DFT results

At the r2SCAN level, a platinum-on-iron substitution (PtFe) (next to 4 Fe and 4 Ga) in Fe<sub>3</sub>Co<sub>3</sub>Ga<sub>2</sub> in Pmmm (dopant: Pt, 16.7%) shows a D(E) averaged from about 0.4 eV below to about 0.4 eV above E<sub>F</sub> of 0.401 states/eV per atom, a spin polarization ratio near the Fermi energy of -19.74 %, a total spin moment per cell of 22.24 Bohr magnetons and a highest spin magnetic moment among all atomic sites of 3.057 Bohr magnetons. At the r²SCAN+SOC level, a neutral copper antisite on the scandium site (CuSc) in YScCu in P4/nmm (24-atom simulation cell) shows a D(E) averaged from about 0.4 eV below to about 0.4 eV above E<sub>F</sub> of 1.044 states/eV per atom. At the PBEsol level, SrCd<sub>6</sub>Zn<sub>3</sub>Ag in P-6m2 shows a D(E) averaged from about 0.4 eV below to about 0.4 eV above E<sub>F</sub> of 0.344 states/eV per atom, a highest phonon frequency at q = 0 for the cell used in the calculation of 165.5 cm-1 and a formation energy referenced to the P-6m2 phases of SrCd<sub>6</sub>Zn<sub>4</sub> and SrCd<sub>6</sub>Ag<sub>4</sub> of -0.958 meV per atom. According to rev-vdW-DF2, a fluorine-on-nitrogen substitution (FN) in Hf<sub>3</sub>Zr<sub>6</sub>N in Cmc2<sub>1</sub> (1 in every 4 substituted) has a D(E) averaged from about 0.4 eV below to about 0.4 eV above E<sub>F</sub> of 0.850 states/eV per atom. According to MGGAC, an iodine-on-sulfur substitution (IS) (site 1 of 2) in Sc<sub>8</sub>As<sub>3</sub>SeS<sub>4</sub> in R-3m (1 in every 8 substituted) has a D(E) averaged from about 0.4 eV below to about 0.4 eV above E<sub>F</sub> of 0.450 states/eV per atom. According to sX-LDA, an arsenic-on-nitrogen substitution (AsN) in Ba<sub>2</sub>PdCuN in P4/mmm (1 in every 6 substituted) has a D(E) averaged from about 0.4 eV below to about 0.4 eV above E<sub>F</sub> of 0.181 states/eV per atom. At the r2SCAN level, Sc<sub>4</sub>BiSe<sub>2</sub> in P2<sub>1</sub>/m shows a D(E) averaged from about 0.4 eV below to about 0.4 eV above E<sub>F</sub> of 0.620 states/eV per atom. According to PBEsol, a neutral manganese antisite on the platinum site (MnPt) (next to 1 Mn and 11 Pt) in MnPt<sub>8</sub> in I4/mmm (27-atom simulation cell) has a D(E) averaged from about 0.4 eV below to about 0.4 eV above E<sub>F</sub> of 1.095 states/eV per atom, a spin polarization ratio near the Fermi energy of 29.98 % and a highest spin magnetic moment among all atomic sites of 3.690 Bohr magnetons. According to HSE03, TaRuPt<sub>4</sub> in F-43m has a D(E) averaged from about 0.4 eV below to about 0.4 eV above E<sub>F</sub> of 0.520 states/eV per atom, a spin polarization ratio near the Fermi energy of -30.24 % and a highest spin magnetic moment among all atomic sites of 1.940 Bohr magnetons. At the r2SCAN level, a tin-on-cobalt substitution (SnCo) in full-Heusler MnCo<sub>2</sub>Al (1 in every 16 substituted) shows a D(E) averaged from about 0.4 eV below to about 0.4 eV above E<sub>F</sub> of 0.556 states/eV per atom, a spin polarization ratio near the Fermi energy of 19.74 %, a total spin moment per cell of 37.34 Bohr magnetons and a highest spin magnetic moment among all atomic sites of 3.100 Bohr magnetons. At the HSE06 level, Cs<sub>2</sub>NbClI<sub>5</sub> in I4mm shows a D(E) averaged from about 0.4 eV below to about 0.4 eV above E<sub>F</sub> of 0.337 states/eV per atom. At the PBEsol level, LaPd5P in P4/mmm shows a D(E) averaged from about 0.4 eV below to about 0.4 eV above E<sub>F</sub> of 0.369 states/eV per atom. At the BEEF-vdW level, Ta<sub>4</sub>TiVO<sub>12</sub> in Cm shows a D(E) averaged from about 0.4 eV below to about 0.4 eV above E<sub>F</sub> of 0.364 states/eV per atom, a spin polarization ratio near the Fermi energy of 22.27 % and a highest spin magnetic moment among all atomic sites of 2.312 Bohr magnetons. At the HSE06 level, a cadmium-on-germanium substitution (CdGe) in beta-MoGe<sub>2</sub> (1 in every 18 substituted) shows a D(E) averaged from about 0.4 eV below to about 0.4 eV above E<sub>F</sub> of 0.267 states/eV per atom. According to HSE06, a vanadium-on-hafnium substitution in Hf<sub>2</sub>Zr<sub>3</sub>TiN<sub>6</sub> in C2/m (1 in every 6 substituted) (remark: doubtful: the cells may be in different spin or electronic states, so their differences needn't come from the stated change) has a D(E) averaged from about 0.4 eV below to about 0.4 eV above E<sub>F</sub> of 0.253 states/eV per atom. At the PBEsol level, the neutral oxygen vacancy (VO) (next to 1 Cu and 3 Ga) in CuGa<sub>4</sub>AlO<sub>8</sub> in F-43m (28-atom simulation cell) shows a D(E) averaged from about 0.4 eV below to about 0.4 eV above E<sub>F</sub> of 0.072 states/eV per atom. According to HSE06, a magnesium-on-lithium substitution (MgLi) in LiIrPb<sub>2</sub>O<sub>6</sub> in R3 (1 in every 4 substituted) has a D(E) averaged from about 0.4 eV below to about 0.4 eV above E<sub>F</sub> of 0.287 states/eV per atom. According to TM, AlB<sub>3</sub>N<sub>3</sub>P in Imm2 has a D(E) averaged from about 0.4 eV below to about 0.4 eV above E<sub>F</sub> of 0.167 states/eV per atom. At the LDA level, Rh<sub>4</sub>Al in I4/m shows a D(E) averaged from about 0.4 eV below to about 0.4 eV above E<sub>F</sub> of 0.977 states/eV per atom. According to SCAN, a niobium-on-lead substitution (NbPb) in PbO<sub>2</sub> in Pnma (dopant: Nb, 25%) has a D(E) averaged from about 0.4 eV below to about 0.4 eV above E<sub>F</sub> of 0.146 states/eV per atom. At the HISS level, an indium-on-palladium substitution (InPd) in PdTe<sub>2</sub> in P-3m1 (1 in every 9 substituted) shows a D(E) averaged from about 0.4 eV below to about 0.4 eV above E<sub>F</sub> of 0.384 states/eV per atom. According to r²SCAN+rVV10, an iron-on-molybdenum substitution (FeMo) (next to 4 Se and 2 Te) in TaMoSe<sub>3</sub>Te in Pmm2 (dopant: Fe, 25%) has a D(E) averaged from about 0.4 eV below to about 0.4 eV above E<sub>F</sub> of 0.472 states/eV per atom. According to HSE06, a neutral Y vacancy (3-fold site) in Y8BTe4S3 in R-3m (32-atom cell) has a D(E) averaged from about 0.4 eV below to about 0.4 eV above E<sub>F</sub> of 0.293 states/eV per atom. At the PBEsol level, MnAu<sub>2</sub>Zn in Fm-3m shows a D(E) averaged from about 0.4 eV below to about 0.4 eV above E<sub>F</sub> of 0.443 states/eV per atom, a spin polarization ratio near the Fermi energy of -32.90 %, a highest spin magnetic moment among all atomic sites of 3.722 Bohr magnetons, a magneto-crystalline anisotropy energy per atom (positive values indicate an easy axis) of 0.000 meV per atom, an E<sub>MCA</sub>/V (easy axis positive) of 0.000 MJ/m³ and an atomic orbital magnetic moment (most magnetic element) of -0.028 Bohr magnetons.